Computed values

1. Ba$_2$HfTiRh$_2$P$_4$ in #21: r2SCAN+SOC energy of formation -1.22 eV per atom
2. HfZrSn$_2$S$_8$ in #12: r2SCAN-L (remark: doubtful: it includes the strain energy of another functional's geometry) energy of formation -1.08 eV per atom
3. Ru$_2$PtPd in #123: RPA@PBEsol (remark: doubtful: it includes the strain energy of another functional's geometry) energy of formation 0.16 eV per atom
4. RuMo$_5$Al$_2$ in #115: r2SCAN+D3(BJ)+SOC energy of formation -0.25 eV per atom
5. Cd$_2$Ga$_2$O$_5$ in #160: r2SCAN energy of formation -1.55 eV per atom
6. Sc$_2$AgSn in #225: r2SCAN-L energy of formation -0.44 eV per atom
7. TaZr$_2$ in #65: HSE06 (remark: doubtful: it includes the strain energy of another functional's geometry) energy of formation 0.26 eV per atom
8. LiAlSe2 in R-3m: AM05 (remark: doubtful: it includes the strain energy of another functional's geometry) energy of formation -1.01 eV per atom
9. Al$_6$P$_3$SbAs$_2$ in #8: r2SCAN energy of formation -0.59 eV per atom
10. LaInSe$_2$ in #31: r2SCAN energy of formation -1.58 eV per atom
11. VAu in #11: BEEF-vdW energy of formation 0.05 eV per atom
12. VNi$_5$ in #189: MACE-MPA-0 (machine-learned potential) energy of formation -0.15 eV per atom